Simulation summary

compound	symmetry	theory	remark	mixing enthalpy with respect to Fm-3m Mg6NiO8 and Fm-3m Be6NiO8 [meV atom⁻¹]
orthorhombic BeMg5NiO8	Immm, #71	HSE12	doubtful: the cell and its end members may not have kept one structure	49.53
monoclinic Be3Mg3NiO8	C2/m, #12	WC	doubtful: it includes the strain energy of another functional's geometry	108.1